Simulation summary

Cs2SeF6 in P-3m1 | r2SCAN+rVV10 | density 4.63 g/cm³ | energy above competing phases -12 meV/atom | cohesive energy 3.53 eV/atom
La<sub>4</sub>O<sub>4</sub>Se<sub>3</sub> in Amm2 | r2SCAN | largest coupling of a longitudinal thickness vibration 5.3 % | largest longitudinal piezoelectric stress coefficient 1.22 C/m² | largest transverse coefficient e31,f of a clamped film 2.77 C/m² | hydrostatic piezoelectric coefficient 1.1 pC/N | least principal strain coefficient in a field along the polar axis -0.7 pC/N | largest coupling of a shear thickness vibration 42.7 %